Relaxed structures from a DFT study of interstitial O near the interface of Al2O3 on 4H-SiC(0001)

They can include metastable forms and reference structures, such as a clean host or a free molecule. Learned potentials proposed many of the starting structures, and made any amorphous part.

A periodic cell (Al100C150H8O163Si150, charge +2), relaxed in HSE06:
571
Lattice="10.6706 11.0892 0 -11.5242 11.0892 0 0.2194 0.2714 24.2736" pbc="T T T"
C 7.71 11.844 0.106
C -3.34 11.88 0.128
C -0.781 3.04 0.246
C -3.771 3.741 0.198
C -4.585 6.659 0.216
C -2.342 8.901 0.229
C 5.567 9.518 0.198
C -5.487 9.62 0.191
C -0.361 11.202 0.246
C -1.211 14.188 0.201
C -4.227 14.812 0.222
C -7.25 15.482 0.221
C 3.872 15.567 0.2
C -5.096 17.707 0.248
C -0.009 19.298 0.204
C 0.032 0.062 0.298
C -7.654 7.522 0.266
C 0.51 8.127 0.289
C -8.517 10.456 0.276
C -6.352 12.577 0.333
C 4.759 12.607 0.273
C 1.764 13.533 0.316
C -2.867 19.966 0.263
C 1.316 5.182 0.372
C -1.618 5.952 0.433
C -9.314 13.381 0.382
C 0.842 16.365 0.352
C -2.089 17.06 0.432
O 3.525 7.234 0.638
Si -2.512 2.483 0.793
Si -6.336 6.214 0.78
Si 6.909 8.349 0.813
Si -4.172 8.397 0.785
Si -5.026 11.338 0.822
Si 6.026 11.307 0.808
Si -2.916 13.603 0.793
Si 5.193 14.365 0.828
Si 0.453 1.798 0.9
Si -3.36 5.436 0.906
Si 4.799 6.033 0.909
Si -7.164 9.203 0.906
Si -10.234 9.882 0.895
Si 0.812 9.86 0.877
Si -2.088 10.681 0.855
Si 8.975 10.651 0.858
Si 3.04 12.267 0.86
Si 0.033 12.965 0.857
Si -5.904 14.308 0.881
Si -3.804 16.506 0.913
Si 1.276 18.124 0.858
Si 2.635 3.984 1.033
Si 1.727 6.907 0.951
Si -1.178 7.654 1.028
Si 4.046 8.899 1.011
Si -8.035 12.126 0.999
Si 2.2 15.205 1
Si -1.614 18.773 0.998
Si -0.393 4.698 1.069
Si -0.825 15.834 1.053
C -2.505 2.49 2.72
C -6.346 6.221 2.708
C -4.168 8.423 2.707
C 6.91 8.398 2.73
C 0.94 9.905 2.741
C -2.062 10.647 2.749
C 6.032 11.348 2.713
C -5.043 11.363 2.736
C 3.035 12.103 2.722
C -2.915 13.593 2.725
C 5.18 14.338 2.73
C 0.49 1.773 2.788
C -3.358 5.45 2.787
C 4.77 6.149 2.787
C 1.767 6.914 2.806
C 3.904 9.112 2.805
C -7.197 9.192 2.779
C -10.183 9.905 2.783
C 9.013 10.64 2.756
C -8.048 12.119 2.84
C 0.071 12.885 2.752
C -5.911 14.32 2.778
C 2.195 15.112 2.838
C -3.786 16.531 2.8
C 1.334 18.049 2.767
C -1.638 18.775 2.849
C 2.619 3.986 2.871
C -0.377 4.708 2.893
C -1.204 7.677 2.861
C -0.799 15.819 2.881
Si -1.233 1.273 3.398
Si -2.106 4.203 3.436
Si -5.076 4.979 3.385
Si -2.936 7.18 3.418
Si -5.898 7.939 3.361
Si 5.226 7.882 3.425
Si 2.186 8.649 3.429
Si -8.902 8.678 3.416
Si -0.795 9.421 3.417
Si -3.77 10.142 3.384
Si 7.316 10.13 3.384
Si -6.743 10.889 3.425
Si 4.339 10.875 3.375
Si -9.765 11.62 3.432
Si 1.333 11.64 3.386
Si -1.645 12.378 3.387
Si -4.615 13.086 3.382
Si 6.46 13.089 3.359
Si 3.487 13.856 3.395
Si -2.513 15.302 3.439
Si -5.471 16.025 3.445
Si 2.632 16.845 3.416
Si -3.349 18.261 3.424
Si -1.223 20.509 3.425
Si 0.909 3.473 3.48
Si 3.064 5.7 3.469
Si 0.058 6.436 3.486
Si -7.602 13.839 3.459
Si 0.49 14.591 3.454
Si -0.353 17.554 3.462
C 0.916 3.484 5.347
C -2.088 4.22 5.317
C 3.053 5.713 5.339
C 0.065 6.445 5.347
C -2.932 7.19 5.302
C -5.908 7.934 5.268
C 5.188 7.916 5.303
C -8.899 8.671 5.306
C 2.19 8.661 5.305
C -0.784 9.421 5.297
C -3.774 10.142 5.279
C 7.31 10.137 5.279
C -6.76 10.888 5.307
C 4.321 10.878 5.266
C -9.759 11.624 5.315
C 1.341 11.624 5.277
C -1.642 12.372 5.285
C 9.445 12.367 5.294
C -4.628 13.096 5.284
C 6.456 13.093 5.263
C -7.613 13.843 5.333
C 3.478 13.837 5.282
C 0.494 14.581 5.325
C -2.505 15.314 5.321
C -5.486 16.053 5.322
C 5.599 16.064 5.279
C 2.628 16.817 5.303
C -0.357 17.545 5.335
C -3.357 18.275 5.31
C -1.221 20.51 5.309
Si 0.482 1.758 5.947
Si -3.365 5.465 5.924
Si -6.337 6.216 5.922
Si -1.224 7.692 5.933
Si -4.21 8.425 5.924
Si 6.893 8.419 5.938
Si -7.189 9.162 5.927
Si 3.903 9.158 5.927
Si 0.918 9.904 5.931
Si -2.075 10.65 5.918
Si 9.015 10.644 5.924
Si -5.053 11.372 5.923
Si 6.031 11.37 5.905
Si -8.048 12.113 5.939
Si 3.047 12.115 5.911
Si 0.063 12.856 5.928
Si -2.931 13.592 5.932
Si 8.154 13.586 5.927
Si -5.899 14.328 5.942
Si 5.189 14.336 5.906
Si 2.203 15.083 5.924
Si -0.793 15.815 5.945
Si -3.778 16.552 5.943
Si 1.348 18.039 5.947
Si -1.647 18.781 5.934
Si 0.489 20.987 5.938
Si 2.625 3.981 5.96
Si -0.376 4.714 5.956
Si 4.764 6.198 5.956
Si 1.769 6.939 5.964
C 0.486 1.761 7.824
C 2.624 3.987 7.834
C -0.373 4.722 7.83
C -3.353 5.476 7.8
C 4.759 6.21 7.831
C 1.769 6.94 7.837
C -1.222 7.699 7.804
C -4.215 8.427 7.807
C 6.881 8.423 7.816
C -7.198 9.164 7.819
C 3.895 9.164 7.817
C 0.921 9.896 7.811
C -2.078 10.649 7.8
C 9.011 10.647 7.806
C -5.067 11.371 7.804
C 6.021 11.369 7.791
C -8.051 12.119 7.816
C 3.047 12.12 7.794
C 0.067 12.853 7.81
C -2.938 13.594 7.816
C 8.15 13.592 7.811
C -5.901 14.341 7.819
C 5.192 14.344 7.792
C 2.203 15.079 7.808
C -0.794 15.813 7.823
C -3.774 16.563 7.814
C 4.334 17.304 7.808
C 1.345 18.028 7.826
C -1.649 18.785 7.807
C 0.491 20.981 7.819
Si -0.81 2.987 8.44
Si -1.651 5.978 8.443
Si -2.511 8.925 8.44
Si -0.364 11.124 8.434
Si -3.374 11.867 8.443
Si 7.715 11.866 8.441
Si -6.338 12.613 8.433
Si 4.757 12.617 8.42
Si 1.778 13.355 8.439
Si -1.228 14.08 8.436
Si 6.893 14.856 8.446
Si -7.188 15.57 8.45
Si 3.912 15.575 8.43
Si -2.071 17.065 8.447
Si -2.937 20.011 8.445
Si -0.795 22.208 8.439
Si 1.337 5.212 8.466
Si -4.628 6.7 8.453
Si 3.475 7.441 8.466
Si 0.483 8.171 8.457
Si -5.492 9.65 8.463
Si 5.602 9.649 8.464
Si -8.479 10.401 8.459
Si 2.62 10.406 8.456
Si -9.326 13.349 8.455
Si -4.197 14.854 8.46
Si 0.917 16.302 8.453
Si -5.051 17.785 8.466
Si 3.049 18.529 8.455
Si 0.058 19.255 8.453
C -0.825 2.978 10.316
C -1.633 6 10.31
C -4.622 6.697 10.336
C 0.491 8.161 10.349
C -2.516 8.935 10.316
C 8.578 8.932 10.318
C -0.362 11.112 10.314
C -3.401 11.863 10.337
C 7.688 11.864 10.338
C -6.341 12.633 10.3
C 4.756 12.634 10.294
C 1.781 13.364 10.347
C -1.245 14.068 10.316
C -7.189 15.571 10.334
C 3.913 15.57 10.322
C -2.057 17.085 10.313
C -5.049 17.782 10.346
C 0.064 19.243 10.344
C -0.793 22.197 10.319
C 1.334 5.202 10.364
C 3.462 7.44 10.361
C -5.508 9.644 10.366
C 5.585 9.642 10.367
C -8.483 10.419 10.363
C 2.615 10.424 10.363
C -9.323 13.363 10.359
C -4.19 14.882 10.367
C 6.904 14.884 10.355
C 0.912 16.286 10.355
C 3.037 18.525 10.35
Si 0.477 1.754 10.902
Si 2.63 3.999 10.943
Si -0.404 4.721 10.934
Si 4.772 6.212 10.948
Si -2.091 10.654 10.906
Si 8.999 10.652 10.908
Si 0.059 12.846 10.897
Si -2.964 13.585 10.897
Si 8.126 13.588 10.898
Si -5.891 14.352 10.908
Si 5.209 14.352 10.906
Si 2.211 15.087 10.936
Si -0.824 15.81 10.937
Si 4.346 17.301 10.937
Si -3.301 5.537 11.025
Si 1.759 6.915 10.971
Si -1.233 7.721 10.962
Si -4.214 8.415 10.994
Si 6.88 8.414 10.996
Si -7.217 9.158 10.961
Si 3.876 9.162 10.972
Si 0.911 9.88 10.959
Si -5.119 11.372 10.982
Si 5.973 11.369 10.988
Si -8.03 12.153 10.963
Si 3.07 12.158 10.966
Si -3.724 16.624 11.034
Si 1.334 17.999 10.96
Si -1.66 18.807 10.957
Si 0.482 20.962 10.953
H 0.503 1.707 12.376
H 4.741 6.185 12.438
H 0.094 12.795 12.372
H 4.316 17.27 12.427
O -0.511 4.668 12.514
O -2.006 10.744 12.541
O 9.072 10.744 12.539
O -0.931 15.764 12.519
O 2.782 4.029 12.618
O 1.846 6.876 12.635
O -1.342 7.906 12.616
O -4.17 8.28 12.591
O 6.913 8.278 12.593
O -7.356 9.256 12.614
O 3.72 9.264 12.63
O 0.882 9.686 12.606
O -5.361 11.409 12.607
O 5.723 11.393 12.61
O -7.888 12.257 12.641
O 3.21 12.268 12.646
O -3.096 13.53 12.556
O 7.995 13.552 12.558
O -5.897 14.303 12.576
O 5.213 14.299 12.579
O 2.369 15.112 12.615
O 1.415 17.95 12.623
O -1.773 18.988 12.607
O 0.452 20.758 12.598
O -3.078 5.695 12.655
O -3.498 16.789 12.664
Al -2.967 7.424 13.547
Al -6.875 10.835 13.455
Al 4.219 10.847 13.488
Al -7.48 14.053 13.536
Al 3.643 14.052 13.539
Al -3.4 18.525 13.547
Al -1.747 4.132 13.642
Al 2.024 8.507 13.684
Al -0.939 9.463 13.684
Al 9.135 12.147 13.743
Al -1.971 12.155 13.747
Al -2.163 15.225 13.651
Al 1.568 19.577 13.671
Al -1.35 20.527 13.68
Al -4.616 13.491 13.752
Al 6.494 13.508 13.781
Al 2.53 5.453 13.919
Al 2.127 16.535 13.906
O -0.777 2.635 14.113
O -1.198 13.727 14.107
O -0.655 11.134 14.449
O 10.48 11.124 14.398
O -3.341 3.808 14.613
O -2.378 8.91 14.627
O -8.409 10.153 14.602
O -3.579 12.146 14.599
O 7.527 12.144 14.598
O -6.365 13.127 14.628
O 4.729 13.113 14.649
O -3.779 14.888 14.58
O -2.813 19.999 14.604
O 3.923 4.443 14.702
O 2.715 10.153 14.652
O 3.521 15.538 14.7
O 2.435 18.201 14.714
O 2.825 7.113 14.755
O 0.484 8.846 14.809
O 0.034 19.823 14.778
O 1.251 4.576 14.932
Al 1.051 11.003 14.928
Al -10.015 11.082 14.878
O -9.517 12.785 14.911
O 0.848 15.648 14.941
O -1.336 5.267 15.011
O 1.555 12.718 14.961
Al 0.273 13.894 15.036
Al 0.684 2.826 15.053
O -1.757 16.33 15.061
O -3.487 6.844 15.218
O -6.014 10.578 15.168
O 5.084 10.59 15.209
O -3.905 17.931 15.228
Al -3.11 5.19 15.744
Al -3.595 16.253 15.709
Al -4.434 11.238 15.783
Al 6.679 11.237 15.793
Al -0.272 16.599 15.95
Al 0.123 5.516 15.954
Al -7.322 9.677 16.082
Al 3.777 9.662 16.137
Al -2.996 8.399 16.198
Al -6.806 12.471 16.191
Al 4.308 12.452 16.239
Al -3.377 19.489 16.2
Al -7.105 15.495 16.384
Al 4.024 15.519 16.387
Al 2.804 7.188 16.517
Al 2.442 18.293 16.463
O -0.2 2.387 16.61
O 0.923 6.926 16.643
Al 0.37 8.655 16.636
O -10.552 10.669 16.611
O -0.609 13.529 16.606
Al -0.063 19.707 16.599
O 0.559 10.646 16.693
O -5.332 15.5 16.738
O 0.582 17.976 16.663
O 4.503 8.039 16.795
O -6.565 8.07 16.783
O 5.808 15.517 16.752
O -8.8 8.908 16.882
O -3.751 10.048 16.876
O 7.378 10.035 16.862
O -5.169 12.489 16.898
O 5.965 12.517 16.906
O 2.294 8.907 16.96
O -7.709 11.189 17.038
O -7.493 13.872 17.098
O 3.6 13.898 17.077
O -1.443 8.381 17.237
O 3.5 11.13 17.19
O 2.841 16.677 17.247
O -1.829 19.535 17.153
O -2.101 5.224 17.321
O 3.237 5.537 17.257
O -2.708 16.182 17.314
Al 0.166 0.941 17.519
O 0.393 4.644 17.539
Al -0.194 12.087 17.501
O -0.14 15.839 17.615
Al -1.063 3.612 17.736
O -3.797 7.489 17.681
Al -4.749 14.07 17.674
Al 6.409 14.09 17.684
Al -1.566 14.708 17.682
O -4.269 18.579 17.703
Al -9.247 10.465 17.872
O -3.07 13.744 18.029
Al 1.88 10.406 18.06
O 8.088 13.804 18.068
Al -5.455 7.827 18.157
Al 5.599 7.855 18.163
Al -2.232 6.765 18.292
Al 1.392 16.401 18.338
Al 1.896 5.013 18.354
O -9.77 12.209 18.386
O 1.371 12.244 18.367
Al -2.963 17.57 18.363
O -1.496 11.299 18.458
O 9.594 11.259 18.516
Al -8.247 13.124 18.509
Al 2.767 13.313 18.506
Al 7.171 10.335 18.65
O 0.119 20.169 18.636
O 0.559 9.142 18.697
Al -4.033 10.342 18.661
O 5.534 9.562 18.828
O -5.6 9.52 18.855
Al -1.242 9.467 18.972
Al -1.652 20.108 18.976
O 1.873 14.763 19.135
O -0.502 2.659 19.242
O 2.401 3.473 19.193
O -1.004 13.806 19.177
O -8.482 10.086 19.387
Al -2.444 12.638 19.37
Al 8.684 12.589 19.368
O -5.431 14.567 19.353
O 5.83 14.712 19.358
O -1.782 18.312 19.436
O -5.7 6.543 19.491
O 5.268 6.527 19.491
O -0.991 7.367 19.549
O -2.971 9.265 19.546
Al 4.412 10.758 19.535
O -4.172 11.919 19.547
O 6.958 11.908 19.493
O -6.941 12.26 19.474
O 4.165 12.554 19.477
O 8.188 9.315 19.625
O 2.73 10.329 19.616
O -2.838 5.756 19.7
O 1.503 6.102 19.682
Al -6.836 10.445 19.703
O 1.244 17.632 19.672
O -3.514 16.637 19.772
Al 1.364 19.551 19.825
Al -4.486 5.286 19.874
Al -5.165 16.228 19.945
Al 0.903 7.861 20.021
Al 0.448 14.139 20.01
Al 1.022 2.731 20.066
Al -5.647 13.139 20.444
O 2.886 7.95 20.548
O -7.64 8.255 20.538
Al 5.392 13.423 20.497
O -1.076 10.048 20.757
Al -1.616 6.318 20.933
Al 4.2 6.929 20.909
Al -6.637 6.989 21.018
O 0.93 12.727 20.976
Al -2.237 17.414 20.95
O -1.336 20.776 21.019
O -10.03 12.389 21.062
O 9.132 12.246 21.205
O -1.972 12.454 21.188
O 0.168 15.425 21.154
O 0.734 3.993 21.276
Al 2.757 9.611 21.299
O 4.519 10.394 21.293
Al 1.571 5.597 21.442
Al -2.549 9.246 21.365
O 1.029 9.2 21.44
Al 8.447 9.201 21.434
Al 0.991 17.035 21.417
O -6.573 10.381 21.467
Al 10.666 11.359 21.515
Al -0.434 11.541 21.464
O 0.963 20.053 21.547
O 3.415 5.436 21.623
O -7.123 13.629 21.611
O 3.944 13.971 21.558
O 2.955 16.745 21.618
O -4.542 5.23 21.728
O 0.11 6.866 21.683
O -2.724 7.452 21.735
O -3.463 18.519 21.7
O -5.307 7.928 21.828
O -4.39 13.441 21.806
O 6.727 13.482 21.783
O -5.193 16.21 21.794
O -0.645 17.97 21.75
Al 2.431 12.986 21.894
O -1.791 4.721 22.003
O 5.368 7.817 21.961
O 7.158 10.33 21.991
O -3.787 10.383 21.988
O -2.365 15.828 22.023
Al -8.066 9.35 22.051
Al -8.559 12.52 22.13
Al 7.741 12.016 22.345
Al -3.276 12.084 22.373
Al -3.414 4.002 22.503
Al -5.325 9.631 22.494
Al 5.562 9.594 22.456
Al -3.929 15.057 22.519
Al -0.489 19.644 22.52
Al -4.156 6.843 22.555
Al -7.527 15.122 22.631
Al 3.486 15.393 22.646
Al -4.853 17.874 22.563
Al 0.09 8.45 22.699
O 2.479 11.451 22.667
Al -0.742 15.399 22.721
Al -0.247 4.103 22.753
O 3.121 9.05 23.015
O -7.486 8.107 23.132
O -1.602 9.123 23.103
O -8.369 10.954 23.051
O -0.21 11.508 23.128
O -2.224 20.194 23.139
O 2.633 2.8 23.212
O -11.169 11.399 23.162
O 2.121 14.164 23.158
O 0.742 16.458 23.215
O 1.209 5.225 23.252
H -6.153 12.847 23.513
H 4.976 12.89 23.452
H -1.358 6.257 23.619
H -1.825 17.397 23.619
C 2.723 11.125 23.957
C 3.061 9.815 24.072
